Calculated properties

Formula; Case; Functional; Remark; Joint adsorption energy of both molecules prior to reaction, with negative values for bound states [eV]; Energy of the separated products relative to the separated reactants [eV]; Energy of the adsorbed product state with respect to the separated reactants [eV]; Desorption energy of the two gaseous products together [eV]
(111) surface of silicon with one H atop every top-layer Si atom; etch step (*Si)3SiH + HF(g) + NH3(g) → (*Si)3SiF + H2(g) + NH3(g) (HF replacing H, with NH3 as the proton's relay), lateral cell area of 1.15 nm²; r²SCAN+rVV10; not checked against measurements; -0.86; -1.02; -1.21; 0.19